First-principles data

r2SCAN+rVV10 predicts that monoclinic Cs₂NpBr₄F₂ (space group #12) has a net spin moment of 0.33 μ_B/atom.
r²SCAN gives Co7Pd (space group Fm-3m) a net spin moment of 1.71 μ_B/atom.
r²SCAN gives cubic CuNi₂Se₄ (space group #227) a net spin moment of 0.17 μ_B/atom.
r2SCAN+rVV10 predicts that monoclinic Pu₂Br₃F₂ (space group #12) has a net spin moment of 1.57 μ_B/atom.
r2SCAN+U predicts that RaFe2(PO4)2 (space group P-1) has a net spin moment of 0.00 μ_B/atom.
r2SCAN+rVV10 predicts that InNpSnCl6 (space group P-31c) has a net spin moment of 0.44 μ_B/atom.
r²SCAN predicts that rhombohedral Cs₆NbF₁₂ (space group #148) has a net spin moment of 0.05 μ_B/atom.
r2SCAN+U gives orthorhombic Mg₆FeVO₈ (space group #65) a net spin moment of 0.00 μ_B/atom.
r2SCAN+rVV10 gives hexagonal EuAgSb (space group #194) a net spin moment of 2.33 μ_B/atom.
r²SCAN predicts that rhombohedral PaPu₆O₁₂ (space group #148) has a net spin moment of 1.53 μ_B/atom.
r²SCAN predicts that MgTi2CrIr2Al2 (space group P-4m2) has a net spin moment of 0.12 μ_B/atom.
r²SCAN predicts that trigonal Cs₃RbCu₂F₉ (space group #164) has a net spin moment of 0.00 μ_B/atom.
r²SCAN predicts that Sr3Cu2O4Cl2 (space group I4/mmm) has a net spin moment of 0.00 μ_B/atom.
r²SCAN gives rhombohedral Hf₃ZrCo₈ (space group #160) a net spin moment of 0.68 μ_B/atom.
r2SCAN+rVV10 predicts that monoclinic BaNi₂ (space group #11) has a net spin moment of 0.38 μ_B/atom.
r²SCAN gives tetragonal YMn₂Pd₉ (space group #123) a net spin moment of 0.00 μ_B/atom.
r²SCAN gives cubic FeCo₇ (space group #225) a net spin moment of 1.94 μ_B/atom.
r2SCAN+U predicts that tetragonal SrCeTi₂O₆ (space group #121) has a net spin moment of 0.00 μ_B/atom.
r²SCAN gives tetragonal La₂VIr₃P₄ (space group #115) a net spin moment of 0.00 μ_B/atom.
r²SCAN predicts that tetragonal Sc₂MnPtC (space group #123) has a net spin moment of 0.00 μ_B/atom.
r²SCAN gives tetragonal La₈Sn₅P (space group #82) a net spin moment of 0.00 μ_B/atom.
r²SCAN gives orthorhombic Ce₂AcUS₈ (space group #47) a net spin moment of 0.00 μ_B/atom.
r2SCAN+rVV10 gives monoclinic K₂NaPuCl₆ (space group #14) a net spin moment of 0.00 μ_B/atom.
r²SCAN predicts that orthorhombic Ce₂Co₃Si₅ (space group #72) has a net spin moment of 0.00 μ_B/atom.